{"formula": "MgHfPd2", "sg": "P6_3/mmc", "case": "neutral Pd on the Mg site (PdMg), supercell of 32 atoms", "xc": "optB86b-vdW", "density of states within about 0.4 eV of the Fermi energy [states/eV per atom]": 0.544}
{"formula": "Ti3Zn3N", "sg": "Fd-3m", "case": "Mn substituting for Zn (12-fold site), 1 in 12", "xc": "DFT-PBEsol", "density of states within about 0.4 eV of the Fermi energy [states/eV per atom]": 0.700, "electron spin polarization in an energy window around EF [%]": -1.68, "net magnetic moment of the simulation cell (spin only) [Bohr magnetons]": 1.681, "maximum spin magnetic moment on a single atom [Bohr magnetons]": 1.729}
{"formula": "La5Rh2In", "sg": "Fmmm", "case": "substitutional Pd on the Rh site (PdRh), substituted fraction x = 1/8", "xc": "DFT (r2SCAN)", "density of states within about 0.4 eV of the Fermi energy [states/eV per atom]": 0.994}
{"formula": "BaMg6Ag2", "sg": "P4/mmm", "xc": "r2SCAN+SOC", "density of states within about 0.4 eV of the Fermi energy [states/eV per atom]": 0.457}
{"formula": "YFeAl4", "sg": "Pmma", "xc": "DFT (r2SCAN)", "density of states within about 0.4 eV of the Fermi energy [states/eV per atom]": 0.475}
{"formula": "CaPd6In6", "sg": "Immm", "xc": "HSE12s", "density of states within about 0.4 eV of the Fermi energy [states/eV per atom]": 0.432}
{"formula": "Sc2RhIn8", "sg": "P4/mmm", "xc": "BLYP", "density of states within about 0.4 eV of the Fermi energy [states/eV per atom]": 0.399}
{"formula": "La2Ir", "sg": "P-3m1", "xc": "DFT-PBEsol", "density of states within about 0.4 eV of the Fermi energy [states/eV per atom]": 0.866}